{"compound": "Na₂LiNi₃O₆", "space_group": "P1̄", "method": "r²SCAN+U", "shortest Ni–O bond length [Å]": 1.88, "shortest Li–O bond length [Å]": 2.22, "shortest Na–O bond length [Å]": 2.24}
{"compound": "Ta₃Nb₄Rh", "space_group": "P4/mmm", "method": "r2SCAN meta-GGA", "shortest Nb–Rh bond length [Å]": 2.79, "shortest Ta–Nb bond length [Å]": 2.83}
{"compound": "Cu₂SbBr₆", "space_group": "C2/m", "method": "r²SCAN+U+rVV10", "shortest Cu–Br bond length [Å]": 2.37, "shortest Sb–Br bond length [Å]": 2.78}
{"compound": "RbAlF4", "space_group": "Pmmn", "method": "r2SCAN meta-GGA", "shortest Al–F bond length [Å]": 1.76, "shortest Rb–F bond length [Å]": 2.87}
{"compound": "In₂Sn₂S₅", "space_group": "C2/m", "method": "r²SCAN+rVV10", "shortest In–S bond length [Å]": 2.37, "shortest Sn–S bond length [Å]": 2.64}
{"compound": "Sr₂ScUS₆", "space_group": "P2₁/c", "method": "r2SCAN meta-GGA", "shortest Sc–S bond length [Å]": 2.56, "shortest U–S bond length [Å]": 2.60, "shortest Sr–S bond length [Å]": 2.99}
{"compound": "Ba₆Sr₂Ir", "space_group": "Immm", "method": "r2SCAN meta-GGA", "shortest Ba–Ir bond length [Å]": 3.04, "shortest Ba–Sr bond length [Å]": 4.49}
{"compound": "ScZn₂In", "space_group": "Ama2", "method": "r2SCAN meta-GGA", "dNN(Zn–Zn) [Å]": 2.70, "shortest Zn–In bond length [Å]": 2.83, "shortest Sc–Zn bond length [Å]": 2.89}